4H-silicon carbide (P63mc), V_C-Ti_Si complex, C_h–Si_k site pair, total magnetization 1 μ_B (q = -1) and 0 μ_B (q = -2) / HISS (remark: such values missed their lab check) / relaxation energy in charge state -1, from the equilibrium geometry of charge state -2: 0.47 eV / Huang–Rhys factor for lattice relaxation after the charge-state change -2 → -1, evaluated in charge state -1: 8.5 / effective vibrational energy ħΩ of the charge -1 state along the -1/-2 configuration coordinate: 50 meV / relaxation energy in charge state -2, from the equilibrium geometry of charge state -1: 0.47 eV / Huang–Rhys factor for lattice relaxation after the charge-state change -1 → -2, evaluated in charge state -2: 8.2 / effective vibrational energy ħΩ of the charge -2 state along the -1/-2 configuration coordinate: 52 meV
monoclinic hafnium oxide (P21/c), H_i-N_O complex, O site with 3 Hf ligands, mean bond length 2.08 Å, net spin moment 0 μB when the charge is +2 and 1 μB when it is +1 / DD-r2SCAN (remark: a lower electronic state was found; one charge is never the lowest (negative U); such values missed their lab check) / relaxation energy in charge state +2, from the equilibrium geometry of charge state +1: 3.08 eV / relaxation energy in charge state +1, from the equilibrium geometry of charge state +2: 3.83 eV
IGZO (P2/m), P_O, with an ordered cation distribution, O site with local environment 2 Ga + 2 Zn, mean neighbour distance 2.03 Å, net spin moment 1 μB when the charge is 0 and 0 μB when it is -1, in a metastable geometry when it is -1 / HSE06 (remark: one charge is never the lowest (negative U); such values missed their lab check) / relaxation energy in charge state 0, from the equilibrium geometry of charge state -1: 1.01 eV / Huang–Rhys factor for lattice relaxation after the charge-state change -1 → 0, evaluated in charge state 0: 47 / effective vibrational energy ħΩ of the charge 0 state along the 0/-1 configuration coordinate: 17 meV / relaxation energy in charge state -1, from the equilibrium geometry of charge state 0: 0.93 eV / Huang–Rhys factor for lattice relaxation after the charge-state change 0 → -1, evaluated in charge state -1: 44 / effective vibrational energy ħΩ of the charge -1 state along the 0/-1 configuration coordinate: 16 meV
alpha-quartz SiO2 (P3221), Os on Si's site, net spin 2 μB at charge +2 and 1 μB at charge +1 / DD-r2SCAN (remark: the spin is unsure; such values missed their lab check) / relaxation energy in charge state +2, from the equilibrium geometry of charge state +1: 1.36 eV / Huang–Rhys factor for lattice relaxation after the charge-state change +1 → +2, evaluated in charge state +2: 43 / effective vibrational energy ħΩ of the charge +2 state along the +2/+1 configuration coordinate: 25 meV / relaxation energy in charge state +1, from the equilibrium geometry of charge state +2: 1.47 eV / Huang–Rhys factor for lattice relaxation after the charge-state change +2 → +1, evaluated in charge state +1: 39 / effective vibrational energy ħΩ of the charge +1 state along the +2/+1 configuration coordinate: 32 meV
diamond cubic silicon (Fd-3m), H_i, total magnetization (μB): 1 for q = 0, 0 for q = -1, metastable minimum for q = 0 / r2SCAN (remark: one charge is never the lowest (negative U); such values missed their lab check) / relaxation energy in charge state 0, from the equilibrium geometry of charge state -1: 0.12 eV / Huang–Rhys factor for lattice relaxation after the charge-state change -1 → 0, evaluated in charge state 0: 4.6 / effective vibrational energy ħΩ of the charge 0 state along the 0/-1 configuration coordinate: 26 meV / relaxation energy in charge state -1, from the equilibrium geometry of charge state 0: 0.13 eV / Huang–Rhys factor for lattice relaxation after the charge-state change 0 → -1, evaluated in charge state -1: 5.1 / effective vibrational energy ħΩ of the charge -1 state along the 0/-1 configuration coordinate: 26 meV
wurtzite gallium nitride (P63mc), Pt_i, total magnetization (μB): 0 for q = +2, 1 for q = +1 / r2SCAN (remark: such values missed their lab check) / relaxation energy in charge state +2, from the equilibrium geometry of charge state +1: 0.80 eV / Huang–Rhys factor for lattice relaxation after the charge-state change +1 → +2, evaluated in charge state +2: 40 / effective vibrational energy ħΩ of the charge +2 state along the +2/+1 configuration coordinate: 17 meV / relaxation energy in charge state +1, from the equilibrium geometry of charge state +2: 0.72 eV / Huang–Rhys factor for lattice relaxation after the charge-state change +2 → +1, evaluated in charge state +1: 36 / effective vibrational energy ħΩ of the charge +1 state along the +2/+1 configuration coordinate: 16 meV
beta-Si3N4 (P63/m), vacancy of N, on the N site with 3 Si neighbours at a mean 1.73 Å, net spin 0 μB at charge +3 and 1 μB at charge +2 / HISS (remark: one charge is never the lowest (negative U); such values missed their lab check) / relaxation energy in charge state +3, from the equilibrium geometry of charge state +2: 1.90 eV / Huang–Rhys factor for lattice relaxation after the charge-state change +2 → +3, evaluated in charge state +3: 57 / effective vibrational energy ħΩ of the charge +3 state along the +3/+2 configuration coordinate: 31 meV / relaxation energy in charge state +2, from the equilibrium geometry of charge state +3: 2.01 eV / Huang–Rhys factor for lattice relaxation after the charge-state change +3 → +2, evaluated in charge state +2: 49 / effective vibrational energy ħΩ of the charge +2 state along the +3/+2 configuration coordinate: 38 meV
diamond-cubic Ge (Fd-3m), N on Ge's site next to Si on Ge's site, net spin 1 μB at charge 0 and 0 μB at charge -1 / HISS (remark: such values missed their lab check) / relaxation energy in charge state 0, from the equilibrium geometry of charge state -1: 0.37 eV / Huang–Rhys factor for lattice relaxation after the charge-state change -1 → 0, evaluated in charge state 0: 24 / effective vibrational energy ħΩ of the charge 0 state along the 0/-1 configuration coordinate: 15 meV / relaxation energy in charge state -1, from the equilibrium geometry of charge state 0: 0.34 eV / Huang–Rhys factor for lattice relaxation after the charge-state change 0 → -1, evaluated in charge state -1: 22 / effective vibrational energy ħΩ of the charge -1 state along the 0/-1 configuration coordinate: 16 meV